Computed values

compound  symmetry  case  theory  lowest optical-branch frequency at the BZ center (negative for an imaginary mode) [1/cm]
BiAgF4  I4_1/amd, tetragonal  +1.6% biaxial strain in the (001) plane  HSE  -63.47